Simulation summary

Task: estimate the r2SCAN result for Mn2FeB4 (space group Immm).
Answer: volume 8.2 Å3/atom

Q: What does r²SCAN+rVV10 give for BBeZr (space group #194)?
A: The volume is 11.7 Å3/atom.